First-principles data

monoclinic HfO2, vacancy-H pair (V_{O}–H_{i}), charge -2, spin 1/2, on the O site with 4 Hf at a mean 2.20 Å, about C1 symmetry, nucleus: Hf with 6 O at 2.06 to 2.26 Å, 3.38 Å from the atom with the most spin
functional: DD-PBE0 on HSE06 geometries
remark: hardly checked against measurements for such a metal; the orbital term is left out, and may be large; the isotropic part lacks core polarization
isotropic ¹⁷⁷Hf hyperfine coupling a: 82.9 MHz
axial ¹⁷⁷Hf hyperfine coupling b (A∥ = a + 2b): 6.66 MHz

HfZrO4 (Pc), vacancy of O next to a vacancy of O, polar orthorhombic phase, Hf and Zr in alternate (001) planes, charge +1, spin 1/2, on the O site with 1 Hf and 2 Zr at a mean 2.11 Å and the O site with 2 Hf and 2 Zr at a mean 2.19 Å, about C1 symmetry, nucleus: Hf with 7 O at 2.04 to 2.26 Å, 6.5 Å from the atom with the most spin
functional: hybrid DFT (HSE06)
remark: the isotropic part lacks core polarization
isotropic ¹⁷⁷Hf hyperfine coupling a: 10.8 MHz
axial ¹⁷⁷Hf hyperfine coupling b (A∥ = a + 2b): 0.34 MHz